First-principles data

At the r²SCAN+U level, Ga4VO8 (C2/m) shows a crystal density of 5.31 g/cm3 and an energy relative to the most stable decomposition products of 0 meV/atom.
According to r²SCAN+rVV10, monoclinic Ta₂SnCaO₈ (C2/c, monoclinic) (no spin) has a crystal density of 7.32 g/cm3 and a cohesive energy Ec of 6.68 eV/atom.